## Si(100)-(2×1), with one F on each dimer atom, etch step (*Si)SiF3 + Br2(g) → *SiBr + SiBrF3(g) (Br2 breaking the last Si-Si back bond; once the site has reacted with 2 F2), 1.18 nm² cell
RPBE//r2SCAN+rVV10 results
remark: not checked against measurements; may include the relief of strain in an etched pit
reaction energy (from the separated reactants to the separated products): -2.46 eV